At the PBE0 level, Al1 In1 Sb2 (P-4m2, #115) (uniaxially strained by -0.5% along [100]) shows a calculated band gap of 1.93 eV.